{"formula": "Li₂PtAu", "sg": "I4/mmm", "xc": "DFT (r2SCAN)", "electron-phonon resistivity at 300 K [micro-ohm cm]": 4.0}
{"formula": "LiBeF₃", "sg": "Fmmm", "xc": "r2SCAN+rVV10", "remark": "without LO-TO splitting", "ω_max(Γ) [1/cm]": 991}